Simulation summary

formula, space group, system, functional, result
PdTiO2, P-3m1, -, r2SCAN+U, formation energy -2.15 eV per atom
CuAlS2, P-42m, -, r2SCAN meta-GGA, formation energy -0.82 eV per atom
Sn3MoO6, P21/c, -, r2SCAN+rVV10, formation energy -1.78 eV per atom
Co7NiSi16, Fm-3m, "(331)-oriented surface, no spin", r2SCAN meta-GGA, surface energy 1.89 J m-2
NbSnSb, Fmmm, -, r2SCAN meta-GGA, formation energy -0.20 eV per atom
BiPt2O4, I41/a, -, HSE06 hybrid DFT, calculated bandgap 0.00 eV
TmFePd6, Fm-3m, -, r2SCAN meta-GGA, shear modulus of elasticity 59 GPa; Young's modulus 159 GPa
Hf3V2C2, I4/mmm, -, r2SCAN meta-GGA, energy above the convex hull of competing phases 72 meV per atom